Calculated properties

| Compound | Space group | Case | Method | Work function [eV] |
|---|---|---|---|---|
| Y3C2 | - | (11-20) film, about 7 Å thick, with Lu for the outermost Y | r2SCAN | 2.7 |
| TiMoTaC3 | C2/m | (010) surface, 13.9 Å film | r2SCAN | 4.1 |
| (100) monoclinic Ta2Pd4Au3 surface | C2/m, no. 12 | 8.4-Å-thick slab | HSE06 | 4.0 |
| (100) orthorhombic La3Pt3Ni surface | Imm2, no. 44 | 8.1-Å-thick slab | r2SCAN | 3.1 |
| (100) tetragonal Ni6SnTeSe surface | I4mm, no. 107 | 3.7-Å-thick slab | LDA | 4.6 |
| (11-20) hexagonal ordered Zr0.5Ti0.5As surface | P63mc, no. 186 | 3.7-Å-thick slab | r2SCAN | 4.6 |
| (001) cubic Co4GaSe8 surface | F-43m, no. 216 | 15.0-Å-thick slab | r2SCAN+rVV10 | 5.4 |
| (100) tetragonal LaNiAs2 surface | P4/nmm, no. 129 | 4.0-Å-thick slab | PBEsol | 4.3 |